| Crystal | Symmetry | Method | Calculated density [g/cm^3] | Average nearest-neighbor distance ⟨d_NN⟩ [angstrom] | Length of lattice vector a [angstrom] | Lattice parameter b [angstrom] | Lattice constant c [angstrom] | Conventional unit cell angle β [°] |
|---|---|---|---|---|---|---|---|---|
| C4H6Se2 | P2_1/c | HSE06+D3 | 2.177 | 1.263 | 4.204 | 15.70 | 9.940 | 99.56 |